Calculated properties

When Co<sub>4</sub>RhV (F-43m) is calculated with PBEsol (remark: doubtful), the formation energy is -0.04 eV per atom. We ran rVV10 on ZnBe<sub>3</sub>At<sub>8</sub> (C2) and found that its formation energy is -0.47 eV per atom.